Calculated properties

crystal & case & method & remark & result \\
\hline
a-In–Ga–Zn–O with cation ratio In:Ga:Zn = 5:1:6 & H atom (neighbours Zn at 1.69 Å (which has 3 O), In at 1.95 Å (4 O); nearest O at 2.52 and 2.68 Å) at an O vacancy holding one H (charge +1; as H on metal; the missing O was bonded to 2 In and 2 Zn; nearest metals Zn at 2.2 Å, In at 2.2 Å, Zn at 2.6 Å, Zn at 2.6 Å and In at 2.7 Å) & HSE06 on r2SCAN geometries & such values missed their lab check, which had only other elements; a learned potential made the glass & electric quadrupole coupling constant C_Q of the ²H nucleus 0.042 MHz; asymmetry parameter η of the electric field gradient tensor 0.72 \\
CH3NC(ads) → CH3N(ads) + C(ads) on Mo(321) & - & harmonic transition-state theory on optB88-vdW//rev-vdW-DF2 & the same calculation in rev-vdW-DF2 missed its lab check on barriers & log10(k_1/s⁻¹), forward step, T = 200 °C 4.9; log10(k_1/s⁻¹), forward step, T = 300 °C 6.3; log10(k_1/s⁻¹), forward step, T = 400 °C 7.3; base-10 logarithm of the per-site reverse rate constant in s⁻¹ at 300 °C and unit coverages 0.2 \\